formula, system, functional, remark, result
a stack of La-doped HfO2/SiO2 on Si(001), "interface 1, the upper (001) face of Si against SiO2", HISS, one small model of the interface; the same calculation in HSE06 missed its lab check, "valence band offset of silicon with amorphous SiO2, as VBM of silicon minus VBM of the amorphous SiO2 4.43 eV; CB offset for electrons in silicon at the barrier of amorphous SiO2, E_C(a-SiO2) − E_C(Si) 2.71 eV"
a stack of SiO2 on Si(111), interface 1, TASK, one small model of the interface; the same calculation in HSE06 missed its lab check, "valence band offset of silicon with amorphous SiO2, as VBM of silicon minus VBM of the amorphous SiO2 3.27 eV; CB offset for electrons in silicon at the barrier of amorphous SiO2, E_C(a-SiO2) − E_C(Si) 4.23 eV"
stack of GeO2 on Ge(001) (model 2), the stack's interface 1, HISS, one small model of the interface; the same calculation in HSE06 missed its lab check, "valence band offset of germanium with amorphous GeO2, as VBM of germanium minus VBM of the amorphous GeO2 3.71 eV; CB offset for electrons in germanium at the barrier of amorphous GeO2, E_C(a-GeO2) − E_C(Ge) 1.64 eV"
stack of SiO2 on the polar faces of 4H-SiC (model 2), "interface 2, the C face, (000-1), of 4H-SiC against SiO2", TASK, one small model of the interface; the same calculation in HSE06 missed its lab check, valence band offset (VBM of 4H-SiC less that of amorphous SiO2) 2.49 eV; conduction band offset (CBM of amorphous SiO2 less that of 4H-SiC) 3.05 eV
stack of SiO2 on relaxed Si0.25Ge0.75(001), the stack's interface 2, r2SCAN, one small model of the interface; the alloy is an ordered stand-in; the same calculation in HSE06 missed its lab check, "VBO, Si0.25Ge0.75 relative to a-SiO2, E_v(Si0.25Ge0.75) − E_v(a-SiO2) 3.74 eV; height of the amorphous SiO2 conduction band edge above that of Si0.25Ge0.75 2.14 eV"
fully strained In0.5Ga0.5P on GaAs(001), the stack's interface 1, HISS, the alloy is an ordered stand-in; the same calculation in HSE06 missed its lab check, valence band offset (VBM of GaAs less that of In0.5Ga0.5P) 0.38 eV
stack of SiO2 on the polar faces of GaN, "interface 2, N-face GaN(000-1)/SiO2", r2SCAN, one small model of the interface; the same calculation in HSE06 missed its lab check, "VBO, GaN relative to a-SiO2, E_v(GaN) − E_v(a-SiO2) 0.76 eV; height of the amorphous SiO2 conduction band edge above that of GaN 3.24 eV"
a stack of amorphous HfO2 on amorphous InGaZnO4, interface 1, TASK, one small model of the interface; the same calculation in HSE06 missed its lab check, "E_V(a-InGaZnO4) − E_V(a-HfO2) -0.13 eV; conduction band offset, E_C(a-HfO2) − E_C(a-InGaZnO4) 2.98 eV"
a-ZrO2 film on a-Al2O3, the stack's interface 2, HISS, one small model of the interface; the same calculation in HSE06 missed its lab check, "E_V(a-ZrO2) − E_V(a-Al2O3) -0.32 eV; conduction band offset, E_C(a-Al2O3) − E_C(a-ZrO2) 0.97 eV"
stack of Al2O3 on cation-terminated In0.5Ga0.5As(001), "interface 1, the upper cation-terminated (001) face of In0.5Ga0.5As against Al2O3", HISS, one small model of the interface; the alloy is an ordered stand-in; the same calculation in HSE06 missed its lab check, "VBO, In0.5Ga0.5As relative to a-Al2O3, E_v(In0.5Ga0.5As) − E_v(a-Al2O3) 2.87 eV; height of the amorphous Al2O3 conduction band edge above that of In0.5Ga0.5As 2.80 eV"
a stack of pseudomorphic Al0.25Ga0.75As on GaAs(001), interface 2, HISS, the alloy is an ordered stand-in; the same calculation in HSE06 missed its lab check, valence band offset (VBM of GaAs less that of Al0.25Ga0.75As) 0.15 eV
stack of amorphous SiO2 on rutile SnO2(101), the stack's interface 1, HISS, one small model of the interface; the same calculation in HSE06 missed its lab check, valence band offset (VBM of rutile SnO2 less that of amorphous SiO2) -0.22 eV; conduction band offset (CBM of amorphous SiO2 less that of rutile SnO2) 4.72 eV
single-layer WSe2 stacked on polar single-layer Ga2Se3 with the α-In2Se3 structure, "(2×2)/(√3×√3)R30° supercell, polar layer strained to match, polarization pointing away from WSe2 on its octahedral side", rev-vdW-DF2 with spin-orbit coupling, "not checked against measurements; rough, as the gap is nearly or fully closed", "valence band offset (WSe2 VBM minus polar-layer VBM) 0.946 eV; valence band maximum of WSe2 relative to the vacuum level below the polar layer -4.146 eV; conduction band discontinuity, E_c(WSe2) − E_c(polar layer) 1.236 eV; conduction band minimum of WSe2 relative to the vacuum level below the polar layer -2.826 eV"
a stack of SiO2 on Si3N4, interface 2, HISS, one small model of the interface; the same calculation in HSE06 missed its lab check, "E_V(a-Si3N4) − E_V(a-SiO2) 2.54 eV; conduction band offset, E_C(a-SiO2) − E_C(a-Si3N4) 0.73 eV"
stack of HfO2/SiO2 on Si0.75Ge0.25(001) strained to Si, "interface 3, the second interface of SiO2 with HfO2", r2SCAN, one small model of the interface; the alloy is an ordered stand-in; the same calculation in HSE06 missed its lab check, "E_V(a-SiO2) − E_V(a-HfO2) -0.56 eV; conduction band offset, E_C(a-HfO2) − E_C(a-SiO2) -1.36 eV"
monolayer GaS on a polar monolayer of CuInP2S6, "√3×√3 on 1×1 cells, rotated by 30°, the polar layer strained to fit, the polar layer's dipole away from GaS, which lies on its side without the Cu", HSE06 on r²SCAN+rVV10 geometries, not checked against measurements, "valence band offset (GaS VBM minus polar-layer VBM) 0.376 eV; valence band maximum of GaS relative to the vacuum level below the polar layer -6.231 eV; conduction band discontinuity, E_c(GaS) − E_c(polar layer) 0.938 eV; conduction band minimum of GaS relative to the vacuum level below the polar layer -3.031 eV"
a stack of SiO2 on Si0.75Ge0.25(001) strained to Si, interface 1, r2SCAN, one small model of the interface; the alloy is an ordered stand-in; the same calculation in HSE06 missed its lab check, "VBO, Si0.75Ge0.25 relative to a-SiO2, E_v(Si0.75Ge0.25) − E_v(a-SiO2) 3.15 eV; height of the amorphous SiO2 conduction band edge above that of Si0.75Ge0.25 2.64 eV"
fully strained In0.5Ga0.5As on InP(001), the stack's interface 2, r2SCAN, the alloy is an ordered stand-in; the same calculation in HSE06 missed its lab check, valence band offset (VBM of In0.5Ga0.5As less that of InP) 0.42 eV
stack of Si3N4 on the polar faces of Al0.25Ga0.75N, "interface 1, the metal face, (0001), of Al0.25Ga0.75N against Si3N4", r2SCAN, one small model of the interface; the same calculation in HSE06 missed its lab check, "VBO, Al0.25Ga0.75N relative to a-Si3N4, E_v(Al0.25Ga0.75N) − E_v(a-Si3N4) -0.79 eV; height of the amorphous Si3N4 conduction band edge above that of Al0.25Ga0.75N 1.44 eV"
a stack of h-BN on monolayer WSe2, interface 1, HISS, the same calculation in HSE06 missed its lab check, valence band offset (VBM of monolayer WSe2 less that of h-BN) 1.84 eV; conduction band offset (CBM of h-BN less that of monolayer WSe2) 2.59 eV
monolayer MoS2 on a polar monolayer of CuGaP2Se6, "2×2 on 1×1 cells, the polar layer strained to fit, the polar layer's dipole away from MoS2, which lies on its side without the Cu", r²SCAN+rVV10, not checked against measurements, "valence band offset (MoS2 VBM minus polar-layer VBM) -0.065 eV; valence band maximum of MoS2 relative to the vacuum level below the polar layer -5.683 eV; conduction band discontinuity, E_c(MoS2) − E_c(polar layer) 0.409 eV; conduction band minimum of MoS2 relative to the vacuum level below the polar layer -3.957 eV"
stack of HfO2/SiO2 on Si0.5Ge0.5(001) strained to Si, "interface 2, the first interface of SiO2 with HfO2", TASK, one small model of the interface; the alloy is an ordered stand-in; the same calculation in HSE06 missed its lab check, "E_V(a-SiO2) − E_V(a-HfO2) -0.33 eV; conduction band offset, E_C(a-HfO2) − E_C(a-SiO2) -2.85 eV"
stack of monoclinic ZrO2(001) on amorphous SiO2, the stack's interface 2, HISS, one small model of the interface; the same calculation in HSE06 missed its lab check, valence band offset (VBM of monoclinic ZrO2 less that of amorphous SiO2) 0.69 eV; conduction band offset (CBM of amorphous SiO2 less that of monoclinic ZrO2) 1.82 eV
stack of amorphous Al2O3 on monolayer MoS2, the stack's interface 1, HSE06+D3(BJ), one small model of the interface; this method missed its lab check, valence band offset (VBM of monolayer MoS2 less that of amorphous Al2O3) 0.54 eV; conduction band offset (CBM of amorphous Al2O3 less that of monolayer MoS2) 2.78 eV
ZrO2/SiO2/Si(001) stack, "interface 4, the lower (001) face of Si against SiO2", r2SCAN, one small model of the interface; the same calculation in HSE06 missed its lab check, "valence band offset of silicon with amorphous SiO2, as VBM of silicon minus VBM of the amorphous SiO2 3.18 eV; CB offset for electrons in silicon at the barrier of amorphous SiO2, E_C(a-SiO2) − E_C(Si) 2.43 eV"
stack of Al2O3 on Ga-terminated GaAs(001), "interface 2, the lower cation-terminated (001) face of GaAs against Al2O3", TASK, one small model of the interface; the same calculation in HSE06 missed its lab check, "VBO, GaAs relative to a-Al2O3, E_v(GaAs) − E_v(a-Al2O3) 2.32 eV; height of the amorphous Al2O3 conduction band edge above that of GaAs 2.24 eV"
stack of amorphous Al2O3 on ZnO(11-20), the stack's interface 1, HSE06, one small model of the interface; this method missed its lab check, "VBO, ZnO relative to a-Al2O3, E_v(ZnO) − E_v(a-Al2O3) -0.28 eV; height of the amorphous Al2O3 conduction band edge above that of ZnO 3.19 eV"
heterostructure of monolayer PtS2 on polar monolayer α-In2Se3, "2×2 on √3×√3 R30°, polar layer lattice-matched by strain and polarized toward PtS2, contact on its tetrahedral side", HSE06 on r²SCAN+rVV10 geometries, not checked against measurements, "valence band offset (PtS2 VBM minus polar-layer VBM) -1.217 eV; valence band maximum of PtS2 relative to the vacuum level below the polar layer -8.234 eV; conduction band discontinuity, E_c(PtS2) − E_c(polar layer) -0.279 eV; conduction band minimum of PtS2 relative to the vacuum level below the polar layer -5.697 eV"
a stack of pseudomorphic Si0.75Ge0.25 on Si(001), interface 2, r2SCAN, the same calculation in HSE06 missed its lab check, valence band offset (VBM of Si0.75Ge0.25 less that of Si) 0.24 eV
monolayer WS2 on a polar monolayer of α-In2Se3-type Ga2S3, "2×2 on √3×√3 cells, rotated by 30°, the polar layer strained to fit, the polar layer's dipole away from WS2, which lies on its sixfold side", optB86b-vdW, not checked against measurements, "valence band offset (WS2 VBM minus polar-layer VBM) 1.095 eV; valence band maximum of WS2 relative to the vacuum level below the polar layer -4.540 eV; conduction band discontinuity, E_c(WS2) − E_c(polar layer) 1.323 eV; conduction band minimum of WS2 relative to the vacuum level below the polar layer -2.644 eV"
Si3N4/Si(001) heterojunction, the stack's interface 1, HISS, one small model of the interface; the same calculation in HSE06 missed its lab check, "valence band offset of silicon with amorphous Si3N4, as VBM of silicon minus VBM of the amorphous Si3N4 1.79 eV; CB offset for electrons in silicon at the barrier of amorphous Si3N4, E_C(a-Si3N4) − E_C(Si) 2.08 eV"